Compound; Symmetry; Case; Functional; Result
Sb2STe2; R3m; Se atom occupying a S lattice site (SeS), sublattice concentration 1/7; HSE06@PBE; "calculated largest Eg near the Fermi energy 0.876 eV; calculated energy separation between the highest filled and lowest empty states 0.876 eV"
(110)-oriented CsTlClI surface; P4mm; thickness t = 17.1 Å; MACE-MPA-0+D3(BJ) (machine-learned potential); γ_surf 0.2 J/m²
Hf2NbN3; Immm; (001) surface, 19.0 Å film; rVV10; work function φ 4.0 eV
Cs4Cl3Br; Pmmm; I atom occupying a Br lattice site (IBr), sublattice concentration 1/4; PBE0@PBE; "calculated largest Eg near the Fermi energy 6.335 eV; calculated energy separation between the highest filled and lowest empty states 6.335 eV"